Computed values

crystal, space group, case, functional, E_surf [J/m^2]
niobium phosphide (NbP), "I41md, tetragonal", (112) surface plane, GGA-PBEsol, 2.4
V3CAs(130) surface, "Cmcm, orthorhombic", -, r2SCAN+rVV10, 1.6
Pb5Bi2S8, P-3m1, (0001) surface, r²SCAN, 0.0
tetragonal Fe2B, I4/mcm, (211) surface, RPBE, 2.4
manganese vanadium telluride (MnVTe3), "P21/m, monoclinic", (10-1) surface plane, r2SCAN+rVV10, 0.4
Sc2GeTe4, C2/m, (001) surface, r2SCAN+rVV10, 0.4
Nb2CuCS2(10-13) surface, "P3m1, trigonal", -, r²SCAN, 1.0
Hf2Be2In intermetallic, "P4/mbm, tetragonal", (111) surface plane, r²SCAN, 2.2